PET-MAD-S 1.6 (machine-learned potential) run on Ba2SbH [P4/nmm] finished: formation energy = -1.12 eV per atom
PET-MAD-S 1.6 (machine-learned potential) run on AlCuGaTa [Pmmm, #47] finished: bulk modulus = 131 GPa
DFT (r2SCAN) run on O4PtV [I41md, #109] (remark: not the ground state; doubtful) finished: hole mass (harmonic mean over directions) = 1.321 m_e
Hartree-Fock run on MgZnCdBeSe4 [I-4] finished: elastic constant C33 = 77.14 GPa, elastic constant C44 = 38.63 GPa, Poisson's ratio (Hill average) = 0.281, longitudinal speed of sound in a polycrystal = 4.677 km/s, transverse speed of sound in a polycrystal = 2.582 km/s, elastic Debye temperature = 292.7 K
DFT (r2SCAN) run on chalcopyrite zinc germanium diarsenide [I-42d, #122], +2.4% biaxial strain in the (001) plane finished: energy relative to the unstrained cell = 8.662 meV/atom, mean in-plane stress, positive in tension = 2.481 GPa
PET-MAD-S 1.6 (machine-learned potential) run on AlLa2Te [Cmcm, #63] finished: shear modulus (Hill average) = 23.33 GPa, Young's modulus (Hill average) = 61.34 GPa, Poisson's ratio (Hill average) = 0.315, longitudinal speed of sound in a polycrystal = 3.918 km/s, transverse speed of sound in a polycrystal = 2.038 km/s, elastic Debye temperature = 214.0 K
TPSS run on Ti3W3Ge2Si [P-62m] finished: density of states within about 0.4 eV of the Fermi level = 0.729 states/eV per atom
DFT-PBEsol run on AlHf2 [I4/mcm, #140] finished: volume = 19.8 Å³ per atom
DFT (r2SCAN) run on Al4As3GaP2 [Imm2, #44] (remark: without LO-TO splitting) finished: highest zone-center phonon frequency = 450 cm⁻¹
DFT (r2SCAN) run on C5Ta6 [C2/m, #12] finished: volume = 12.0 Å³ per atom
DFT (LDA) run on Ga2GeO4 [Ama2, #40], -2% biaxial strain in the (010) plane finished: computed band gap = 3.32 eV
DFT (r2SCAN) run on CrB-type zirconium monosilicide finished: bulk modulus = 149 GPa
hybrid DFT (HSE06) run on Ag2Al8RhTi [P422, #89], on the lattice of TiRhCu2Al8 finished: density of states within about 0.4 eV of the Fermi level = 0.363 states/eV per atom
DFT (r2SCAN) run on K2O7SrTa2 [I4/mmm, #139] (remark: without LO-TO splitting) finished: highest zone-center phonon frequency = 810 cm⁻¹
rev-vdW-DF2 run on PdPtTi6 [Pm-3, #200] finished: density of states within about 0.2 eV of the Fermi level = 1.327 states/eV per atom
DFT-PBEsol run on IrKS2 [P63/mmc, #194] finished: static dielectric constant = 11.1
DFT (r2SCAN) run on TaNb5Ru2 [I4/mmm] finished: density = 10.43 g/cm³, mean distance to the nearest neighbour = 2.785 Å, lattice constant a = 4.553 Å, lattice constant c = 13.02 Å, mean distance from Ta to its 8 nearest neighbours = 2.822 Å, mean distance from Nb to its 8 nearest neighbours = 2.803 Å
SevenNet-0 (machine-learned potential) run on CNV2Zr2 [P2/m, #10] finished: bulk modulus = 150 GPa
SevenNet-0 (machine-learned potential) run on SiGe [P-3m1] finished: volume = 22.0 Å³ per atom
rVV10 run on Ga3InSTe3 [P3m1, #156] finished: volume = 30.7 Å³ per atom
r2SCAN+rVV10 run on AlN3Sc2 [P-3m1, #164] finished: computed smallest direct gap = 2.251 eV
DFT (r2SCAN) run on F3K3O3W [R3, #146] finished: static dielectric constant = 6.7
DFT (r2SCAN) run on ScMnAu4 [P4/mmm] finished: volume = 17.6 Å³ per atom
BEEF-vdW run on HgGeS [P3m1], +1.2% biaxial strain in the (0001) plane finished: volume = 30.5 Å³ per atom
DFT (r2SCAN) run on Ge5SiSn4 [R3m, #160], at 1 GPa finished: change in volume = -1.695 %
DFT (r2SCAN) run on KLi2S3SbSe [Cm, #8] finished: mean distance from Se to its 3 nearest neighbours = 2.600 Å, mean distance from S to its 3 nearest neighbours = 2.478 Å
MN15 run on mercuric telluride [F-43m, #216] finished: computed smallest direct gap = 0.907 eV [observed: band gap 0.0 eV (300 K)]
hybrid DFT (HSE06) run on VFeSb [P63/mmc] (remark: doubtful) finished: spin polarisation near the Fermi level = 13.08 %, largest spin moment on one atom = 2.566 μB
r2SCAN+D3(BJ) run on TaSnS3Se [P3m1] finished: formation energy = -0.67 eV per atom
DFT (r2SCAN) run on Al3Ge2PtZr3 [P-62m, #189] finished: resistivity at 300 K = 166.6 μΩ cm
DFT-PBEsol run on Ga4InP4Sb [R3m, #160], +2.25% shear strain between [11-20] and [1-100] (remark: without LO-TO splitting) finished: highest zone-center phonon frequency = 366 cm⁻¹
HISS run on BaF5Y [P4/mmm, #123] finished: computed smallest direct gap = 9.820 eV